Calculated properties

compound  space group  method  result
Ta5Mo3AsSe15  Cm  r²SCAN+rVV10  largest atomic moment 0.27 μB; magnetisation 0.00 T; lead of parallel spins over the best other order -14 meV per magnetic atom
La11AgNb4O28  Pm  HSE  calculated band gap 2.07 eV